{"compound": "PtHgSi2", "space_group": "P-3m1", "method": "PBEsol", "atomic volume [Å³/atom]": 18.7}